Calculated properties

When B5P2AsSb2(100) surface [#5] (slab thickness = 11.5 Å) is calculated with SCAN (remark: doubtful: it includes the strain energy of another functional's geometry), the surface formation energy is 1.96 J/m^2.